Calculations on the polar dissociation of an isolated TiF₃(NH₂) molecule to TiF₂(NH₂)⁺ and F⁻ by electron impact with CCSD(T)//ωB97X-D3(BJ) (remark: not checked against measurements) yield a reaction threshold energy from thermochemistry at 0 K of 10.60 eV.

Calculations on polar orthorhombic Hf₀.₅Zr₀.₅O₂ (space group Pca2_1) with 3.12% of the cations replaced by Y and 3.12% by Ta (stress-free, one quasi-random Hf15Zr15YTaO64 cell, single domain, axis 1 the long one and 3 along the polarization as counted from fluorite) with hybrid DFT (HSE06) (remark: not checked against measurements) yield a piezoelectric tensor component e33 of -1.38 C m⁻², a piezoelectric tensor component e31 of -2.07 C m⁻², a piezoelectric tensor component e32 of -1.60 C m⁻², a piezoelectric tensor component e15 of -0.33 C m⁻² and a piezoelectric tensor component e24 of 0.59 C m⁻².

Calculations on Sb on Si's site next to a vacancy of Si in diamond cubic Si [Fd-3m] (net spin 1 μB at charge 0 and 0 μB at charge -1, in a metastable form at charge 0) with DFT (r2SCAN) (remark: the spin is unsure; may be a broken-symmetry spin state; it has rearranged away from the named sites; a lower electronic state was found; one vibration describes it poorly; such values missed their lab check) yield a S (q = 0, from the q = -1 geometry) of 16, a 1D effective phonon energy ħΩ, charge 0, 0/-1 CCD of 9 meV, a S (q = -1, from the q = 0 geometry) of 26, a 1D effective phonon energy ħΩ, charge -1, 0/-1 CCD of 15 meV and an emission FWHM at 0 K for hole capture in charge state -1 of 0.03 eV.

With ωB97X-D3(BJ), we obtain for the gas-phase silylation SiCl(CH3)3 + SiH4 → CH3Si(CH3)2SiH3 + HCl an entropy change of the reaction at 298 K and 1 bar of 11.0 J/(mol K) and a vibrational zero-point term in ΔrH of -3.5 kJ mol⁻¹.

With PBE0-D3(BJ)//ωB97X-D3(BJ), we obtain for the entrance complex for the ZrF₃ + SiH₃F abstraction channel of the gas-phase ZrF₄ + SiH₃ reaction (doublet) (remark: not checked against measurements) an enthalpy minus the summed enthalpies of the isolated reactants, all at 298 K of -15.9 kJ mol⁻¹.

Calculations on the etch step (*N)2SiF2 + HCl(g) → (*N)SiClF2 + *NH (HCl breaking the Si-N back bond; once the site has reacted with 1 HF) on a-Si₃N₄ surface at coverages of 4.3 nm⁻² for NH₂ and 4.3 nm⁻² for NH (at the Si that starts bonded to F at 1.59, F at 1.61, N at 1.73 and N at 1.75 Å, whose 1.73 Å bond breaks, 1.16 nm² cell) with r2SCAN+rVV10 (remark: its edge-sharing tetrahedra may be unusually reactive; one patch of a glass that a learned potential made; one site of one small amorphous model; the surface is metastable, as it has a lower form) yield a theoretical band gap of the thin slab with adsorbed products, including surface states of 3.98 eV.

Calculations on the reaction Mo(cht)(CO)3 → C10H7MoO3* + H* (by C-H scission; Mo(cht)(CO)3 = tricarbonyl(cycloheptatriene)molybdenum) at a full inhibitor layer of acetylacetone (enol) (bound by Hacac → C5H7O2* + ½ H2; 2.7 per nm²), less one molecule per cell, on bare W(110) slab (1.48 nm² cell, gas at 10 Pa) with transition-state theory on rev-vdW-DF2//r2SCAN+rVV10 (remark: not checked against measurements; assumes that the H is carried off; with estimated vibrations) yield a log10(r_net / s⁻¹) per site at 150 °C, competing reactions neglected of 4.2, a log10(r_net / s⁻¹) per site at 250 °C, competing reactions neglected of 4.1 and a log10(r_net / s⁻¹) per site at 350 °C, competing reactions neglected of 4.1.

Calculations on a Zn atom (bonded to 4 O; 3.30 Å from the defect) at an O vacancy holding one H (charge +1; as H on metal; the missing O was bonded to 2 In and 2 Zn; nearest metals Zn at 1.7 Å, In at 2.5 Å, In at 2.7 Å, Zn at 2.8 Å and Ga at 3.1 Å) in non-crystalline In–Ga–Zn oxide with [In]:[Ga]:[Zn] = 5:1:3 with DFT (r2SCAN) (remark: such values missed their lab check; a learned potential made the glass; includes a lasting rearrangement of the glass) yield a C_Q(⁶⁷Zn) of -22.2 MHz and an EFG asymmetry parameter η of 0.45.

With r2SCAN-D4//PBE0-D3(BJ), we obtain for the gas-phase reaction AuMe3(N2) → AuMe3 + N2 (remark: this method missed its lab check) a bond dissociation enthalpy (BDE) at 298 K of 37.8 kJ mol⁻¹.

With HSE06 on r2SCAN+rVV10 geometries, we obtain for a freestanding (011)-oriented HfO₂ thin film 8 cation layers thick, cut from the ferroelectric orthorhombic Pca2_1 phase (polar axis c, at -3% biaxial strain, bare) (remark: not checked against measurements; it may have no barrier to the lower form; only metastable) a vacuum level of the positively polarized surface relative to the negatively polarized surface of -1.67 eV.

With r2SCAN + Boltzmann transport with electron-phonon scattering, we obtain for B2 ScIr (remark: this method missed its lab check on Hall coefficients for a constant mean free path; may not be converged) a low-field Hall coefficient R0 at T = 295 K of 0.731 ×10⁻¹⁰ m³/C and a μ_Hall (T = 295 K, e-ph scattering only) of 23 cm2/V·s.

Calculations on the recoil ejection of NH from the surface of AlN(10-10), with one F on each top Al and one H on each top N (kick along the outward normal to the group NH as a whole, which has 3 N-Al bonds to the surface and whose N lies 1.60 Å below the highest atom, 0.93 nm² cell at 0 K) with r2SCAN+rVV10 on r2SCAN geometries (remark: not checked against measurements) yield an E_removal (neutral NH to infinite separation, unrelaxed) of 8.21 eV.

Calculations on the Cu interstitial in Ni₂Al₃ [P3̄m1] with RPBE (remark: not checked against measurements) yield a formation energy relative to the most stable Cu site in the extreme Ni-rich limit, where a native defect has zero formation energy of 0.00 eV, a formation energy relative to the most stable Cu site in the extreme Al-rich limit, where a native defect has zero formation energy of 0.75 eV and a defect formation energy relative to the lowest-energy Cu site, with chemical potentials halfway between their extremes of 0.30 eV.

Calculations on a Ga atom (bonded to 4 O; 3.87 Å from the defect) at interstitial H (charge -1; as H on metal; nearest metals Ga at 1.6 Å, In at 2.5 Å, In at 2.5 Å, Zn at 2.6 Å and Ga at 2.6 Å) in InGaZnO₄ (amorphous, low density, 5.53 g/cm³) with DFT (r2SCAN) (remark: not checked against measurements; a learned potential made the glass; usually not the lowest form at this charge; without the cell's charged background, about 0.2 eV higher per unit of positive charge; with the core hole its sign may differ) yield a ΔEB(Ga 1s, initial state) with respect to the pristine-film Ga average of 0.17 eV and an initial-state chemical shift of the Ga 1s XPS binding energy from the same atom's defect-free value of -0.21 eV.

With optB88-vdW//rev-vdW-DF2, we obtain for the reaction MoO2Cl2(g) + 3 SiH4(g) → Mo(s) + SiCl2(g) + 2 SiO(g) + 6 H2(g) (remark: this method missed its lab check, putting depositions too far uphill) a reaction energy (electronic) of 3.04 eV, a free energy change of the reaction at 200 °C, 1 bar of each gas of -0.22 eV, a free energy change of the reaction at 300 °C, 1 bar of each gas of -0.84 eV and a free energy change of the reaction at 400 °C, 1 bar of each gas of -1.47 eV.

With B2GP-PLYP-D3(BJ)//ωB97X-D3(BJ), we obtain for the gas-phase dissociative ionization e⁻ + InF3(SMe2) → InF3 + Me2S⁺ + 2 e⁻ (remark: not checked against measurements) a reaction threshold energy from thermochemistry at 0 K of 9.90 eV.

Calculations on RuCl_ads → Ru_ads + Cl_ads on the (0001) surface of ruthenium with harmonic transition-state theory on optB88-vdW//rev-vdW-DF2 (remark: the same calculation in rev-vdW-DF2 missed its lab check on barriers) yield a lg(k_fwd/s⁻¹) at 200 °C of 7.3, a lg(k_fwd/s⁻¹) at 300 °C of 8.1, a lg(k_fwd/s⁻¹) at 400 °C of 8.8 and a 300 °C reverse rate constant per site at unit coverages, log10(k/s⁻¹) of 8.1.

Calculations on the reaction of AlH(CH₃)₂ with CH₃OH to form AlH(CH₃O)(CH₃) and CH₄ in the gas phase with PW6B95-D3(BJ)//ωB97X-D3(BJ) yield a ΔH of reaction at 298 K of -147.4 kJ mol⁻¹.

With transition-state theory on r2SCAN+rVV10 (no better than guessing on published processes), we obtain for the initial uptake of tetrakis(dimethylamido)zirconium after the inhibitor aniline (100 Pa; a layer with a one-molecule gap in each cell wherever it stays) on bare W(110) vs. a-SiO₂ (4.1 OH/nm²) (precursor at 10 Pa) (remark: this method missed its lab check on sticking probabilities; first steps on ideal surfaces, not a film's selectivity; one patch of a glass that a learned potential made; the slab has a lower form; this approach missed its lab check on selectivity; uptake on SiO2 may be too high; uptake on W(110) may be too high) a log10[uptake rate on W(110) / uptake rate on SiO₂] at 150 °C of 0.0, a log10[uptake rate on W(110) / uptake rate on SiO₂] at 250 °C of 0.0 and a log10[uptake rate on W(110) / uptake rate on SiO₂] at 350 °C of 0.0.

With scalar-relativistic r2SCAN, we obtain for an isolated Ti⁰–Ni⁰ atom pair (lowest electronic state found) a ΔE from the lowest to the next-lowest electronic configuration found at R = 0.9 Å of 0.01 eV, a ΔE from the lowest to the next-lowest electronic configuration found at R = 1 Å of 0.02 eV, a ΔE from the lowest to the next-lowest electronic configuration found at R = 1.1 Å of 0.01 eV, a ΔE from the lowest to the next-lowest electronic configuration found at R = 1.2 Å of 0.01 eV, a ΔE from the lowest to the next-lowest electronic configuration found at R = 1.3 Å of 0.06 eV and a ΔE from the lowest to the next-lowest electronic configuration found at R = 1.4 Å of 0.15 eV.

With r2SCAN-D4//ωB97X-D3(BJ), we obtain for gaseous SbMe2(SMe) (name: (methanethiolato)dimethylantimony) (remark: not checked against measurements) a vertical ionisation energy (VIE) of 8.11 eV, an adiabatic ionization energy of 7.71 eV, an electron affinity (adiabatic) of 0.16 eV and a VDE (anion) of 0.81 eV.

Calculations on H2S adsorbed on bare Co(0001) (coverage 1.19 per nm², intact) with rev-vdW-DF2 (remark: the same calculation in r2SCAN+rVV10 missed its lab check; at best metastable, as a reacted form is lower in r2SCAN+rVV10) yield a binding energy to the surface (negative if bound) of -0.80 eV.

Calculations on the jump of one host Si atom into a neighboring Si vacancy in hafnium monosilicide [Pnma] (3.77 Å jump with fractional vector 0, 1, 0) with LAK + a wind-force scattering model (remark: the same calculation in r2SCAN missed its lab check; its sign is often wrong in transition metals) yield an electron-wind coefficient K = Z*_wind ρ for current along the jump (negative for a push along the electron flow) of 282 μΩ-cm.

Calculations on Al at the coincidence interface of Rh(111) with Al-terminated α-Al2O3(0001) (substituting on the most compressed Rh site, one solute atom per 0.75 nm², matched at 3:1 surface cells, rotated by 30°, Al2O3 strained by -2.2% and -2.2%) with DFT (r2SCAN) (remark: not checked against measurements; an idealized interface, with no sites tried inside the Al2O3; the cell's two interfaces act on each other across the thin layer; the host has moments that may be an artifact) yield an E_seg relative to a substitutional site in bulk Rh (negative if bound) of -0.05 eV.